| crystal | space group | case | functional | remark | result |
|---|---|---|---|---|---|
| P2WO8 | P-3m1 | sheet, 2 layers | r2SCAN+rVV10 | - | ionization energy 10.1 eV |
| (010) Ir2Al8Ge surface | No. 12 | 21.4 Å thick | r2SCAN | - | N(E) within ~0.2 eV of E_F 0.284 states/eV per atom |
| HfTiSnS6 | No. 8 | 2D sheet, 3-layer | HISS | - | conduction-band effective mass 0.46 m₀ |
| perovskite KTaO3 | - | Zr_Ta defect, 1 out of 8 | r2SCAN+D3(BJ) | doubtful: it includes the strain energy of another functional's geometry | energy of substitution 1.3 eV |